Compound  System  Method  Remark  Solution energy (taking up bixbyite Y2O3 and H2O and giving off monoclinic HfO2) [eV per Y]
a free-standing (001) film of 6 cation layers cut from polar orthorhombic (Pca21) HfO2  polar axis c, 1×2 cell, with 2 × (OH⁻ added on the positive face and H⁺ added on the negative face), doped with 1 Y for Hf and 1 interstitial H per 52 Å² cell, dopants in the outermost cation layer at the polarization's negative face  one-shot HSE06 on r2SCAN+rVV10 orbitals and geometries  not checked against measurements  -1.586